[hybrid DFT (HSE06)] wurtzite GaN (P63mc), Fe on Ga's site next to Sn on Ga's site, charge 0, spin 2, about Cs symmetry, nucleus: Ga with 4 N at 1.92 to 1.96 Å, 3.08 Å from the atom with the most spin, mean of 2 alike (remark: the isotropic part lacks core polarization): isotropic ⁶⁹Ga hyperfine coupling a = 7.23 MHz, axial ⁶⁹Ga hyperfine coupling b (A∥ = a + 2b) = 0.69 MHz